Within ωB97X-D3(BJ), gaseous BMe2(dmp) (name: (3-dimethylaminopropyl)dimethylborane) is found to have a ZPVE of 6.832 eV.